Task: estimate the r2SCAN+rVV10 result for the band of the Si-O stretch of OH bonded to Hf and Si (one mode per cell) at the reacting site after the step O-HfCl3* + tBuOH → O-HfCl2(OtBu)* + HCl (earlier: HfCl4 binds at O-H and loses Cl as HCl) on hydroxylated α-cristobalite SiO2(101) (single silanols, 4.9 OH/nm²) (cell area 1.6 nm²) (remark: the product may have lower forms).
Answer: average length of the stretching bonds 1.671 Å and k∥ (Cartesian, interatomic, along the bond) 19.2 eV/Å²